{"compound": "ZrTaRu2", "space_group": "No. 225", "method": "DFT-r2SCAN", "nearest neighbours (Ta–Ru) [Å]": 2.77, "nearest neighbours (Zr–Ru) [Å]": 2.77}
{"compound": "SrRhSn2", "space_group": "No. 63", "method": "DFT-r2SCAN", "nearest neighbours (Rh–Sn) [Å]": 2.74, "nearest neighbours (Sr–Rh) [Å]": 3.19}
{"compound": "Ta2Fe3Rh", "space_group": "P63/mmc", "method": "DFT-r2SCAN", "nearest neighbours (Fe–Fe) [Å]": 2.35, "nearest neighbours (Fe–Rh) [Å]": 2.50, "nearest neighbours (Ta–Fe) [Å]": 2.84}
{"compound": "Sc3Zr2NbN6", "space_group": "No. 12", "method": "DFT-r2SCAN", "nearest neighbours (Sc–N) [Å]": 2.24, "nearest neighbours (Nb–N) [Å]": 2.25, "nearest neighbours (Zr–N) [Å]": 2.25}
{"compound": "La6Ru3Au", "space_group": "No. 11", "method": "DFT-r2SCAN", "nearest neighbours (La–Ru) [Å]": 2.64, "nearest neighbours (La–Au) [Å]": 3.22}
{"compound": "C2H3Cd2N3O5S", "space_group": "No. 15", "method": "r2SCAN+rVV10", "nearest neighbours (O–H) [Å]": 0.97, "nearest neighbours (C–H) [Å]": 1.08, "nearest neighbours (C–N) [Å]": 1.32, "nearest neighbours (O–S) [Å]": 1.47, "nearest neighbours (Cd–N) [Å]": 2.24}
{"compound": "Sr5Ca4Mg2", "space_group": "No. 55", "method": "DFT-r2SCAN", "nearest neighbours (Ca–Mg) [Å]": 3.59, "nearest neighbours (Sr–Mg) [Å]": 3.61, "nearest neighbours (Sr–Ca) [Å]": 4.05}
{"compound": "Hf3GeC2", "space_group": "No. 194", "method": "DFT-r2SCAN", "nearest neighbours (Hf–C) [Å]": 2.24, "nearest neighbours (Hf–Ge) [Å]": 2.85}
{"compound": "Cs3Fe2Cl9", "space_group": "No. 194", "method": "r2SCAN+U+rVV10", "nearest neighbours (Fe–Cl) [Å]": 2.29, "nearest neighbours (Cs–Cl) [Å]": 3.58}
{"compound": "Y4AgInO", "space_group": "No. 63", "method": "DFT-r2SCAN", "nearest neighbours (Y–O) [Å]": 2.36, "nearest neighbours (Y–Ag) [Å]": 2.83, "nearest neighbours (Y–In) [Å]": 3.02}
{"compound": "AgCd5Cl12", "space_group": "C2/m", "method": "r2SCAN+rVV10", "nearest neighbours (Ag–Cl) [Å]": 2.50, "nearest neighbours (Cd–Cl) [Å]": 2.57}
{"compound": "AuTeSe", "space_group": "No. 156", "method": "r2SCAN+rVV10", "nearest neighbours (Au–Se) [Å]": 2.71, "nearest neighbours (Au–Te) [Å]": 2.77}
{"compound": "NaAgPo", "space_group": "No. 129", "method": "r2SCAN+rVV10", "nearest neighbours (Ag–Po) [Å]": 2.99, "nearest neighbours (Na–Po) [Å]": 3.26}
{"compound": "Rb2CeW3O12", "space_group": "R-3m", "method": "DFT-r2SCAN", "nearest neighbours (W–O) [Å]": 1.88, "nearest neighbours (Ce–O) [Å]": 2.24, "nearest neighbours (Rb–O) [Å]": 3.12}
{"compound": "C5H8N2O5", "space_group": "No. 2", "method": "r2SCAN+rVV10", "nearest neighbours (H–O) [Å]": 1.00, "nearest neighbours (H–N) [Å]": 1.01, "nearest neighbours (C–H) [Å]": 1.09, "nearest neighbours (C–O) [Å]": 1.22}
{"compound": "MgAg2Ga2", "space_group": "No. 166", "method": "DFT-r2SCAN", "nearest neighbours (Ga–Ga) [Å]": 2.68, "nearest neighbours (Ag–Ga) [Å]": 2.71, "nearest neighbours (Mg–Ga) [Å]": 2.86}